First-principles data

PBEsol on HSE06 geometries run on 4H-SiC (P63mc), Ti on Si's site next to interstitial H, 4H polytype, charge 0, spin 1/2, on the quasi-cubic site of Si, about Cs symmetry, nucleus: C with 4 Si at 1.89 to 1.91 Å, 5.15 Å from the atom with the most spin (remark: this charge is never the stable one) finished: isotropic ¹³C hyperfine coupling a = 12.6 MHz, axial ¹³C hyperfine coupling b (A∥ = a + 2b) = 1.25 MHz, net spin on the atom (in its Voronoi cell) = 0.013 electrons
r2SCAN on HSE06 geometries run on monoclinic gallia, C–Ge complex (C_O–Ge_Ga), charge 0, spin 1/2, on the Ga site with 4 O at a mean 1.84 Å and the O site with 3 Ga at a mean 1.87 Å, about C1 symmetry, nucleus: C with 1 Ge at 1.83 Å and 2 Ga at 1.89 to 1.93 Å, part of the defect and with the most spin (remark: in a test radical the isotropic part was over 25% off the all-electron value) finished: isotropic ¹³C hyperfine coupling a = 158 MHz, axial ¹³C hyperfine coupling b (A∥ = a + 2b) = 72.7 MHz